When a Si-for-F substitution (SiF) in orthorhombic yttrium fluoride in Pnma, orthorhombic (on the 4c site with 3 Y + 8 F neighbours at a mean 2.63 Å) is calculated with DD-RSH-CAM (remark: this charge state isn't settled), the closest silicon–fluorine distance, charge state 0 is 1.85 angstrom, the off-centre displacement of the Si atom at charge 0 is 0.65 angstrom, the closest silicon–yttrium distance, charge state -1 is 2.60 angstrom, the off-centre displacement of the Si atom at charge -1 is 0.29 angstrom, the closest silicon–yttrium distance, charge state -2 is 2.67 angstrom and the off-centre displacement of the Si atom at charge -2 is 1.10 angstrom.